DFT results

With HSE, we obtain for the O-site N dopant in low-density a-InGaZnO4 (4.75 g/cc) (at an O site originally bonded to Ga at 1.83 Å, In at 2.10 Å, In at 2.21 Å, Fermi level at the conduction band minimum, against ½N2 and ½O2) (remark: a learned potential made the glass; not checked against measurements, and a related check on crystals missed; a single hole may be bound too weakly; one site in one model) an E^f (q = 0) of 4.59 eV. With r²SCAN, we obtain for O vacancy in the vicinity of the a-InGaZnO4/a-SiO2 interface (model no. 2) (6.4 Å into the amorphous InGaZnO4 from interface 2, at a site bonded to 2 Ga + 1 In + 1 Zn, Fermi level at the VBM of amorphous InGaZnO4, against O2 molecules) (remark: one site in one model; not checked against measurements) a defect formation energy E_f for q = 0 of 4.52 eV. Calculations on CCHCHCC on the Al/Ni-terminated (110) surface of NiAl with r²SCAN+rVV10//rev-vdW-DF2 (remark: the same calculation in rev-vdW-DF2 missed its lab check) yield an E_form using CH4 gas and H2 gas as references of 8.07 eV. With DD-PBE0, we obtain for N occupying the oxygen site in amorphous 2:1:3 In-Ga-Zn oxide (at an O site originally bonded to Ga at 1.78 Å, Zn at 1.88 Å, Zn at 1.97 Å, Fermi level at the conduction band minimum, against ½N2 and ½O2) (remark: a learned potential made the glass; not checked against measurements, and a related check on crystals missed; a single hole may be bound too weakly; one site in one model) an E^f (q = 0) of 4.41 eV. With r²SCAN+rVV10//rev-vdW-DF2, we obtain for the W(CO)/W(110) adsorption system (remark: the same calculation in rev-vdW-DF2 missed its lab check) an E_form using solid W and CH4, H2O and H2 gases as references of 2.10 eV. With r²SCAN, we obtain for interstitial H near the interfaces of the Si(001)/SiO2/Hf0.5Zr0.5O2 stack (1.5 Å into the amorphous Hf0.5Zr0.5O2 from interface 3, the second interface of SiO2 with Hf0.5Zr0.5O2, bonded to 1 O at charge +1, bonded to 1 Hf at charge -1, Fermi level at the VBM of Si, against H2 molecules) (remark: one site in one model; not checked against measurements) a defect formation energy E_f for q = +1 of 0.62 eV, a defect formation energy E_f for q = 0 of 2.44 eV and a defect formation energy E_f for q = -1 of 1.65 eV. Calculations on AlH2 on the Al/Rh-terminated (110) surface of RhAl with RPBE//rev-vdW-DF2 (remark: the same calculation in rev-vdW-DF2 missed its lab check) yield an energy of formation from Al(s) and H2(g) of -1.17 eV. With HSE, we obtain for amorphous indium gallium zinc oxide (In:Ga:Zn = 3:2:1 in atomic ratio) with interstitial hydrogen (mean over 4 sites with 2 In + 1 Zn around the hydroxyl's O, Fermi level at the conduction band minimum, against ½H2) (remark: a learned potential made the glass; not checked against measurements) an E^f (q = +1) of -0.77 eV.